[one-shot HSE06 on r²SCAN+rVV10 orbitals and geometries] T-phase (P42/nmc) HfO2 (110) film with 6 layers of metal ions and vacuum on both sides, indexed on a 3.6 × 3.6 × 5.2 Å cell, with 2 HCl taken up on each face per 26 Å² cell (remark: not checked against measurements; it may have no barrier to the lower form; the bare film was held to its symmetry; only metastable): integral adsorption energy per HCl, starting from the uncovered film (negative for exothermic uptake) = -1.415 eV
[LDA on r²SCAN+rVV10 geometries] vacuum-separated ZrO2 (001) slab containing 6 cation planes and constructed from the nonpolar orthorhombic structure (space group Pbcn), indexed on a 5.0 × 5.6 × 5.2 Å cell, with 1 H2O taken up on each face per 28 Å² cell (remark: the same calculation in r2SCAN+rVV10 missed its lab check; the Pbcn crystal isn't quite a minimum; it may have no barrier to the lower form; rough, as the bare film leaves this phase; only metastable): integral adsorption energy per H2O, starting from the uncovered film (negative for exothermic uptake) = -1.470 eV
[LDA on r²SCAN+rVV10 geometries] unsupported 12-cation-layer (001) slab cleaved from ferroelectric o-Hf0.5Zr0.5O2 (Pca21), polar axis c, Hf and Zr in alternate planes, 1×2 cell, with 1 × (O²⁻ added on the positive face and O²⁻ taken off on the negative face) per 53 Å² cell (remark: not checked against measurements; rough, as the bare film leaves this phase): per-pair energy of adding charges to the surfaces of the bare film (negative means energetically favourable) = 0.404 eV
[LDA on r²SCAN+rVV10 geometries] a free-standing (0001) film of 2 cation layers cut from wurtzite (P63mc) GaN, 2×2 cell, with 3 × (OH⁻ added on the positive face and H⁺ added on the negative face) per 35 Å² cell (remark: not checked against measurements; rough, as the bare film leaves this phase): reaction energy ΔE per +/− charge pair deposited on the surfaces of the adsorbate-free slab, with H2O as reactant (negative if downhill) = -1.870 eV